Q: What does DFT (r2SCAN) give for NbFe2Rh3 [P4/nmm]?
A: The volume per atom is 14.0 A^3/atom.

Task: estimate the r2SCAN+rVV10 result for Y2ScNi2Bi5 [#115].
Answer: volume per atom 24.6 A^3/atom